{"compound": "Sc₃SbSe₂", "space_group": "#15", "method": "DFT-PBEsol", "average DOS within approximately ±0.4 eV of the Fermi level [states/eV per atom]": 0.531}
{"compound": "CaRhSn₂", "space_group": "#63", "system": "(001) surface, 14.9 Å film", "method": "r2SCAN+SOC", "surface energy γ [J m-2]": 0.93}
{"compound": "NbS (niobium monosulfide)", "space_group": "#156", "system": "Co_Nb center, 1 in 18", "method": "r2SCAN+rVV10", "ΔE_sub [eV]": 1.32}
{"compound": "Hf₂Ni₂GaSb", "space_group": "#122", "method": "DFT-r2SCAN", "heat of formation [eV per atom]": -0.73}
{"compound": "Ru₃GeSi₂", "space_group": "#123", "system": "V_Ru⁰ center (14-fold site), 24-atom cell", "method": "revTPSS", "average DOS within approximately ±0.4 eV of the Fermi level [states/eV per atom]": 0.275}
{"compound": "Np₂Ni₂In", "space_group": "#127", "system": "(100) surface, 10.5 Å film", "method": "DFT-PBEsol", "remark": "not the ground state", "average DOS within approximately ±0.2 eV of the Fermi level [states/eV per atom]": 3.083, "spin polarization P close to the Fermi level [%]": 78.06}
{"compound": "high-pressure clinoenstatite (MgSiO3)", "space_group": "C2/c", "system": "In substituting for Mg (site 1 of 2), 1 in 12", "experiment": "undoped MgSiO3 (enstatite, Pbca): band gap 8.8 eV (300 K, normal-incidence specular reflectance)", "method": "DFT-r2SCAN", "computed maximum bandgap in the neighbourhood of the Fermi energy [eV]": 4.131, "computed occupied-unoccupied gap [eV]": 0.198}
{"compound": "NbMoCr4", "space_group": "F-43m", "system": "W substituting for Mo, 1 in 4", "method": "DFT-HSE06", "remark": "doubtful: it includes the strain energy of another functional's geometry", "ΔE_sub [eV]": -0.18}
{"compound": "SrRhBi", "space_group": "P21/m", "system": "(010) surface, 6.8 Å film", "method": "DFT-HSE06", "remark": "doubtful: it includes the strain energy of another functional's geometry", "surface energy γ [J m-2]": 0.90}
{"compound": "SnGe₅", "space_group": "#11", "system": "Si_Sn center, 1 in 8", "method": "r2SCAN+SOC", "remark": "doubtful: it includes the strain energy of another functional's geometry", "ΔE_sub [eV]": -0.10}
{"compound": "KLiTlSb", "space_group": "#160", "method": "N12", "remark": "doubtful: it includes the strain energy of another functional's geometry", "heat of formation [eV per atom]": -0.24}
{"compound": "Sc2Ga2AlN5", "space_group": "R3m", "system": "Ti substituting for Sc (site 2 of 2), 1 in 8", "method": "DFT-PBEsol", "computed maximum bandgap in the neighbourhood of the Fermi energy [eV]": 1.133, "computed occupied-unoccupied gap [eV]": 0.000}
{"compound": "CdHgZn₂Te₄", "space_group": "#115", "system": "Sb_Hg center, 1 in 4", "method": "DFT-HSE06", "remark": "doubtful: it includes the strain energy of another functional's geometry", "ΔE_sub [eV]": 2.56}
{"compound": "SnBiSe", "space_group": "#156", "system": "In_Bi center (next to 3 Bi and 3 Se), 1 in 8", "method": "DFT (LDA)", "remark": "doubtful: it includes the strain energy of another functional's geometry", "ΔE_sub [eV]": 0.22}
{"compound": "MgV₂Cl₆", "space_group": "#12", "system": "v_V⁰ center, 27-atom cell", "method": "DFT-r2SCAN", "remark": "not the ground state", "total spin moment ms of the cell [μ_B]": 13, "largest local spin magnetic moment μ_spin [μ_B]": 2.525}
{"compound": "SrAg₂Te₂", "space_group": "#164", "system": "V_Ag⁰ center, 45-atom cell, from the pure elements", "method": "DFT-PBEsol", "energy of formation [eV]": 0.38}
{"compound": "Hf2Zr2TiN5", "space_group": "I4mm", "method": "PET-OMat-S (machine-learned potential)", "arithmetic mean of the Voigt and Reuss shear moduli [GPa]": 135.2, "aggregate Young's modulus Y (VRH) [GPa]": 342.8, "elastic stiffness coefficient c11 [GPa]": 424.1, "elastic stiffness coefficient c12 [GPa]": 200.5, "elastic stiffness coefficient c13 [GPa]": 122.5, "elastic stiffness coefficient c33 [GPa]": 476.6}
{"compound": "PuZn₂", "space_group": "#227", "system": "W_Pu center, 1 in 8", "method": "DFT-PBEsol", "average DOS within approximately ±0.4 eV of the Fermi level [states/eV per atom]": 1.604, "spin polarization P close to the Fermi level [%]": 62.03, "total spin moment ms of the cell [μ_B]": 37.38, "largest local spin magnetic moment μ_spin [μ_B]": 4.988}
{"compound": "Ti₅S₄", "space_group": "#87", "method": "PET-OMat-S (machine-learned potential)", "elastic stiffness coefficient c44 [GPa]": 60.84, "Voigt-Reuss-Hill Poisson ratio ν_VRH": 0.269, "longitudinal sound velocity vl (polycrystalline) [km s⁻¹]": 6.436, "aggregate shear-wave velocity VS [km s⁻¹]": 3.620, "θD^el [K]": 470.3}
{"compound": "MgCd₂S₃", "space_group": "#36", "system": "(010) surface, 7.1 Å film", "method": "HSE12s", "computed minimum direct energy gap [eV]": 3.195}
{"compound": "Nb₃Mo₂Ru", "space_group": "#65", "system": "(010) surface, 6.7 Å film", "method": "DFT-HSE06", "average DOS within approximately ±0.2 eV of the Fermi level [states/eV per atom]": 0.711}
{"compound": "KAgF₆", "space_group": "#166", "system": "(112̄0) surface, 7.7 Å film", "method": "DFT-PBEsol", "computed minimum direct energy gap [eV]": 1.521}
{"compound": "BaPdTe", "system": "slab cut parallel to the (110) plane, about 11 Å thick (on the ordered crystal's own axes), with Sr for the outermost Ba", "method": "HISS", "EA [eV]": 2.87}
{"compound": "W₂Sn₂S₇Se", "space_group": "#8", "system": "Se_Sn⁰ center (next to 5 S and 1 Se), 36-atom cell", "method": "DFT-r2SCAN", "avg. 1NN radial relaxation around the defect (+ outward, − inward) [Å]": -0.039, "largest displacement of a host atom [Å]": 0.192}